Compound; Space group; Method; Computed band gap [eV]
Bi2 O8 Se2; P2₁/c; HSE06+D3; 4.18
Hf1 Ta1 Te1; P4/nmm; r2SCAN+rVV10; 0.00
Ac1 Ge2 Ru2; I4/mmm; r²SCAN; 0.00
As2 In3 P2 Tl1; Cmm2; HSE06; 0.29
half-Heusler FeZrTe; -; HSE06; 1.79
Na8SrZnW2N8; P1; HSE06; 2.63
Ga1 Ge2 O16 Sb1 Ti4; Pmma; r2SCAN+rVV10; 0.38
Mo1 N10 Ti9; P4/m; r²SCAN; 0.00
I4 Nb1 O2 Ta1; Pmn2₁; HSE06; 1.79
Bi2 H1 K4; P4₂/mbc; r²SCAN; 0.00
Be2 S26 Zn25; Imm2; HSE06; 2.79
Y2Mg3N4; P63/mmc; HSE06; 2.29